r2SCAN run on amorphous oxide with a metal composition of In:Ga:Zn = 3:1:1, 98 O atoms, defect-free, quenched sample 5 (remark: such values missed their lab check; a learned potential made the glass) finished: mean abs(C_Q) of O-17 over all sites = 3.45 MHz, mean abs(C_Q) of ¹⁷O (47 sites, O–metal CN = 3) = 4.72 MHz, mean abs(C_Q) of ¹⁷O (51 sites, O–metal CN = 4) = 2.29 MHz
r²SCAN with semicore states run on amorphous In-Zn oxide (In:Zn = 1:2), defect-free (remark: such values missed their lab check; a learned potential made the glass) finished: per-sample mean magnitude of the ¹⁷O nuclear quadrupole coupling constant C_Q, averaged across 7 quenched samples = 2.53 MHz, smallest site-averaged ¹⁷O C_Q magnitude among 7 quenched models = 2.21 MHz, ¹⁷O NMR quadrupolar coupling C_Q (mean absolute value, maximum over 7 melt-quench models) = 2.72 MHz, 1σ scatter of the mean absolute C_Q = e²qQ/h of ¹⁷O over 7 quenched samples = 0.17 MHz, average absolute ⁶⁷Zn quadrupole coupling constant C_Q over 7 quenched models = 21.0 MHz, mean size of the quadrupole coupling C_Q of ⁶⁷Zn, lowest of 7 quenched samples = 19.8 MHz
r2SCAN run on amorphous Ga-Zn oxide (Ga:Zn = 1:1), 90 O atoms, defect-free, quenched sample 3 (remark: such values missed their lab check; a learned potential made the glass) finished: mean abs(C_Q) of O-17 over all sites = 4.23 MHz, mean abs(C_Q) of ¹⁷O (63 sites, O–metal CN = 3) = 4.95 MHz, mean abs(C_Q) of ¹⁷O (27 sites, O–metal CN = 4) = 2.55 MHz
r²SCAN with semicore states run on a-In-Zn-O (cation ratio In:Zn = 1:3), defect-free (remark: such values missed their lab check; a learned potential made the glass) finished: per-sample mean magnitude of the ¹⁷O nuclear quadrupole coupling constant C_Q, averaged across 7 quenched samples = 2.43 MHz, smallest site-averaged ¹⁷O C_Q magnitude among 7 quenched models = 2.32 MHz, ¹⁷O NMR quadrupolar coupling C_Q (mean absolute value, maximum over 7 melt-quench models) = 2.57 MHz, 1σ scatter of the mean absolute C_Q = e²qQ/h of ¹⁷O over 7 quenched samples = 0.11 MHz, average absolute ⁶⁷Zn quadrupole coupling constant C_Q over 7 quenched models = 21.2 MHz, mean size of the quadrupole coupling C_Q of ⁶⁷Zn, lowest of 7 quenched samples = 19.5 MHz
HSE06 on r²SCAN geometries run on amorphous oxide with a metal composition of In:Ga:Zn = 1:1:4, defect-free (remark: such values missed their lab check; a learned potential made the glass) finished: per-sample mean magnitude of the ¹⁷O nuclear quadrupole coupling constant C_Q, averaged across 6 quenched samples = 3.20 MHz, smallest site-averaged ¹⁷O C_Q magnitude among 6 quenched models = 3.09 MHz, ¹⁷O NMR quadrupolar coupling C_Q (mean absolute value, maximum over 6 melt-quench models) = 3.32 MHz, 1σ scatter of the mean absolute C_Q = e²qQ/h of ¹⁷O over 6 quenched samples = 0.08 MHz, average absolute ⁶⁷Zn quadrupole coupling constant C_Q over 6 quenched models = 20.6 MHz, mean size of the quadrupole coupling C_Q of ⁶⁷Zn, lowest of 6 quenched samples = 18.8 MHz
HSE06 on r²SCAN geometries run on amorphous oxide with a metal composition of In:Ga:Zn = 3:2:1, 102 O atoms, defect-free, quenched sample 8 (remark: such values missed their lab check; a learned potential made the glass) finished: mean abs(C_Q) of O-17 over all sites = 3.89 MHz, mean abs(C_Q) of ¹⁷O (51 sites, O–metal CN = 3) = 5.07 MHz, mean abs(C_Q) of ¹⁷O (51 sites, O–metal CN = 4) = 2.71 MHz
r2SCAN run on amorphous oxide with a metal composition of In:Ga:Zn = 1:2:1, 99 O atoms, defect-free, quenched sample 8 (remark: such values missed their lab check; a learned potential made the glass) finished: mean abs(C_Q) of O-17 over all sites = 3.94 MHz, mean abs(C_Q) of ¹⁷O (55 sites, O–metal CN = 3) = 5.07 MHz, mean abs(C_Q) of ¹⁷O (43 sites, O–metal CN = 4) = 2.48 MHz
r2SCAN run on amorphous phase of InGaZnO₄ (3 K/ps quench), 96 O atoms, defect-free, quenched sample 6 (remark: such values missed their lab check; a learned potential made the glass) finished: mean abs(C_Q) of O-17 over all sites = 3.63 MHz, mean abs(C_Q) of ¹⁷O (47 sites, O–metal CN = 3) = 4.74 MHz, mean abs(C_Q) of ¹⁷O (49 sites, O–metal CN = 4) = 2.57 MHz
HSE06 on r²SCAN geometries run on a-Ga-Zn-O (cation ratio Ga:Zn = 5:1), 102 O atoms, defect-free, quenched sample 5 (remark: such values missed their lab check; a learned potential made the glass) finished: mean abs(C_Q) of O-17 over all sites = 5.17 MHz, mean abs(C_Q) of ¹⁷O (89 sites, O–metal CN = 3) = 5.45 MHz, mean abs(C_Q) of ¹⁷O (11 sites, O–metal CN = 4) = 2.96 MHz